Calculated properties

crystal & system & theory & remark & result \\
\hline
chlorine-terminated Si(001)-2×1 surface, in-plane strain +1.5% (positive = tensile) & reaction SiCl2(g) + Cl* → SiCl3* (insertion in a surface bond) at a surface Si atom, cell cross-section 2.44 nm² parallel to the surface & transition-state theory on RPBE//r²SCAN+rVV10 & not checked against measurements & log10 of the reaction rate per free site in s⁻¹ from the gas at 1 Torr and 400 °C -6.5; log10 of the reaction rate per free site in s⁻¹ from the gas at 1 Torr and 600 °C -4.7; log10 of the reaction rate per free site in s⁻¹ from the gas at 1 Torr and 800 °C -3.5; log10 of the reaction rate per free site in s⁻¹ from the gas at 1 Torr and 1000 °C -2.6 \\
noncrystalline SiO$_2$ surface with 4.1 OH per 100 Å² & etch step (*O)2SiF2 + CH2F2(g) → (*O)SiF3 + *OCH2F (CH2F2 breaking the Si-O back bond; once the site has reacted with 1 HF), reacting Si: initial d(Si-F) = 1.57, 1.58 Å, d(Si-O) = 1.60, 1.61 Å, 1.61 Å bond broken, 1.45 nm² supercell & transition-state theory on HSE06-D3(BJ)//r²SCAN+rVV10 with a ωB97M-V cluster correction & r2SCAN+rVV10 missed its lab check on barriers; one patch of a glass that a learned potential made; one site of one small amorphous model; the surface is metastable, as it has a lower form & log10 of the reaction rate per free site in s⁻¹ from the gas phase at 1 Torr and 25 °C -33.4; log10 of the reaction rate per free site in s⁻¹ from the gas phase at 1 Torr and 250 °C -18.6; log10 of the reaction rate per free site in s⁻¹ from the gas phase at 1 Torr and 600 °C -10.4; log10 of the elementary-step rate constant in s⁻¹ from the adsorbed state at T = 25 °C -29.7; log10 of the elementary-step rate constant in s⁻¹ from the adsorbed state at T = 250 °C -12.1; log10 of the elementary-step rate constant in s⁻¹ from the adsorbed state at T = 600 °C -2.6 \\